bare W(110), MoCl5 adsorbed on a full inhibitor layer of phenylphosphonic acid (bound by PhPO3H2 → PC6H6O3* + ½ H2; 2.0 per nm²), less one molecule per cell,, 1.48 nm² cell by r²SCAN+rVV10 → shortest adsorbate–surface Cl–W distance (Cl of the adsorbate, W of the surface) 2.42 angstrom, shortest adsorbate–surface Mo–W distance (Mo of the adsorbate, W of the surface) 2.65 angstrom, height of the precursor's Mo relative to the undisturbed layer's topmost non-H atom -2.0 angstrom, adsorbate net charge from Bader analysis -1.76 e